Computed values

rev-vdW-DF2//r2SCAN+rVV10 run on fluorine-terminated m-HfO2(-111) with a F surface density of 18.3 nm⁻², reaction Hf* + 4 F* + 4 C2H6(g) → Hf vacancy + Hf(C2H5)4(g) + 4 HF(g) at a top Hf atom (originally bonded to 6 F; already out on the surface, 6.3 Å from its lattice site), with surface reconstruction, 1.31 nm² surface cell (remark: r2SCAN+rVV10 missed its lab check on which materials etch; the surface has many rebuilt forms, and lower ones may exist; the surface is metastable, as it has a lower form) finished: total reaction energy per atom removed = 11.91 eV
HSE06-D3(BJ)//r2SCAN+rVV10 run on GaF3(01-12) at its fivefold site, reaction Ga* + 3 F* + 2 CH3SH(g) → Ga vacancy + GaF(SCH3)2(g) + 2 HF(g) at a top Ga atom (originally bonded to 5 F), surface area of 2.01 nm² per cell (remark: r2SCAN+rVV10 missed its lab check on which materials etch) finished: total reaction energy per atom removed = 3.69 eV